amorphous In-Ga-Zn oxide (In:Ga:Zn = 2:1:1), In atom (bonded to 6 O; to 5 O without the defect; 3.57 Å from the defect) at an O vacancy with one H 2.6 Å away (charge -1; as H on metal; the missing O was bonded to 2 In and 2 Zn; the metals nearest to the vacant site are Zn at 1.6 Å, In at 1.9 Å, In at 2.1 Å, Zn at 2.5 Å and Zn at 3.5 Å) / HSE06 on r2SCAN geometries (remark: such values missed their lab check, which had only other elements; a learned potential made the glass; metals trap two of the electrons, and in HSE06 such forms are almost never as stable as charge +1; the sign means little, as η is near 1) / ¹¹⁵In NQCC (C_Q): 131 MHz
amorphous In-Ga-Zn oxide (In:Ga:Zn = 3:1:1), In atom (bonded to 6 O; 2.23 Å from the defect) at an O vacancy (charge +2; the missing O was bonded to 4 In; nearest metals In at 2.2 Å, In at 2.6 Å, In at 2.7 Å, In at 3.1 Å and In at 3.6 Å) / DFT (r2SCAN) (remark: such values missed their lab check, which had only other elements; a learned potential made the glass) / ¹¹⁵In NQCC (C_Q): 183 MHz / quadrupole asymmetry parameter η: 0.32
amorphous In-Zn oxide (In:Zn = 1:1), In atom (bonded to 5 O; 3.54 Å from the defect) at interstitial H (charge -1; as H on metal; nearest metals Zn at 1.7 Å, Zn at 1.8 Å, Zn at 2.8 Å, Zn at 3.1 Å and In at 3.5 Å) / DFT (r2SCAN) (remark: such values missed their lab check, which had only other elements; a learned potential made the glass; usually not the lowest form at this charge) / ¹¹⁵In NQCC (C_Q): 207 MHz / quadrupole asymmetry parameter η: 0.50
amorphous In-Zn oxide (In:Zn = 1:5), In atom (bonded to 6 O at 2.06 to 2.55 Å), defect-free, quenched sample 3 / r2SCAN with semicore states (remark: such values missed their lab check, which had only other elements; a learned potential made the glass) / ¹¹⁵In NQCC (C_Q): 192 MHz